Simulation summary

Crystal; Symmetry; Case; Functional; Remark; Conduction-band effective mass [m_e]
KTlO; C2/m, No. 12; uniaxial [010] strain of -1.2%; WC; -; 0.38
calcium metavanadate; P-31m, No. 162; -; DFT (PBEsol); doubtful; 3.72
BeSiP2; Amm2, No. 38; -; hybrid DFT (HSE06); -; 0.28
InBiTa2O8; I-4, No. 82; cell parameters taken from InBiV2O8; GAM; -; 0.89
ordered Sn0.25Ge0.75O2; C2/m, No. 12; -; DFT (r2SCAN); -; 0.24
CaMgPH; R-3m, No. 166; under biaxial strain of +2% in the (0001) plane, other dimensions fixed; HLE17; -; 0.58
Ba2ZnO3; Immm, No. 71; uniaxial [100] strain of +2%, laterally clamped; PBEsol+D3(BJ); -; 0.56
YInCl6; C2/c; -; r2SCAN+rVV10; -; 0.97